Calculated properties

cubic Sc-Ru-Ir compound Sc$_{2}$RuIr (110) surface [Fm$\bar{3}$m, No. 225], 6.7 Å film
functional: HSE06 hybrid DFT
work function: 4.25 eV

BaZnOS [P3m1], (11-20) surface, 4.0 Å film
functional: HSE06 hybrid DFT
avg. NN distance r$_{NN}$: 2.095 Å
geometric slab thickness excluding atomic radii: 2.093 Å
minimum distance between any two atoms: 1.851 Å

monoclinic Mg-Cu-In compound Mg$_{3}$Cu$_{8}$In [Cm, No. 8], neutral Cu on the Mg site (next to 12 Cu, 1 In and 3 Mg), 36-atom cell
functional: r2SCAN meta-GGA
density of electronic states g(E) within roughly 0.4 eV on either side of the Fermi level: 0.371 states/eV per atom

cubic scandium indium nitride Sc$_{6}$In$_{2}$N [Fm$\bar{3}$m, No. 225], neutral Kr in an interstitial position, 36-atom cell
functional: AM05
density of electronic states g(E) within roughly 0.4 eV on either side of the Fermi level: 0.824 states/eV per atom